ωB97M-V//ωB97X-D3(BJ) predicts that the gas-phase ion-pair formation e⁻ + GeCl3(OiPr) → GeCl3⁻ + OiPr⁺ (rearranged) + e⁻ (remark: not checked against measurements) has a thermochemical threshold at 0 K of 5.37 eV.
r2SCAN+rVV10 gives a surface Al atom (bonded to H and 3 O; level with the adsorbate-free surface's top heavy atom) beside reacted SiH4 (split into SiH3 (on O) and H (on Al)) on pristine am-Al₂O₃ surface (adsorbed at an areal density of 0.90/nm²) (remark: one small patch, and a learned potential made the glass; other products may be lower) an aluminum–hydrogen bond length of 1.58 Å, a length of the shortest aluminum–oxygen bond of 1.72 Å and a longest Al-O bond distance of 1.86 Å.
r2SCAN on r2SCAN+rVV10 geometries gives a Si atom (bonded to 4 C) of intact adsorbed SiMe4 on bare RuAl(110) (coverage 1.00 per nm²) (remark: the hole is probably overscreened in this small cell) an atoms-in-molecules (AIM) charge on Si with the core vacancy present and its charge counted of 1.85 e and an adsorbate's uptake of Bader electrons in response to core ionisation (overstates the charge transfer) of 0.33.
transition-state theory on optB88-vdW//r2SCAN+rVV10 gives MoO2Cl2 adsorbed on bare W(110) (1.13 nm² cell) (remark: not checked against measurements; the adsorbed molecule has a nearly broken bond) an Arrhenius Ea for molecular desorption at 250 °C of 4.46 eV, a log10 of the molecular desorption rate constant in s⁻¹ at 150 °C of -35.1, a log10 of the molecular desorption rate constant in s⁻¹ at 250 °C of -24.9, a log10 of the molecular desorption rate constant in s⁻¹ at 350 °C of -18.0 and a log10 of the molecular desorption rate constant in s⁻¹ at 450 °C of -13.1.